Computed values

decomposition of surface-bound MoF6 to surface-bound MoF5 and F on Mo(110) already carrying 7.1 F adatoms per nm², supercell area of 1.12 nm²; rev-vdW-DF2 (remark: this method missed its lab check on clean surfaces' barriers; the layer rearranges into a higher form than its reference, and a lower one may exist; an adsorbed state may be short-lived; no saddle, as the path falls straight to the products; further bonds break past the saddle; the top lies below the separated reactants or products); barrier along the proposed path, relative to the adsorbed reactant -0.03 eV
dissociation of adsorbed O2 into 2 O adatoms on Ru(0001) at an acetylacetonate coverage of 1.9 nm⁻², 1.59 nm² cell, acac: acetylacetonate; optB88-vdW//rev-vdW-DF2 (remark: the same calculation in rev-vdW-DF2 missed its lab check on clean surfaces' barriers; an adsorbed state may be short-lived; no saddle, as the path falls straight to the products); barrier along the proposed path, relative to the adsorbed reactant 0.14 eV
BH3* → BH2* + H* on Ir(111) precovered with 7.8 F/nm², supercell area of 1.03 nm²; rev-vdW-DF2 (remark: this method missed its lab check on clean surfaces' barriers; no saddle was found on the path); barrier along the proposed path, relative to the adsorbed reactant 0.32 eV; energy of the highest point on the proposed reaction path with respect to the isolated adsorbed products 0.14 eV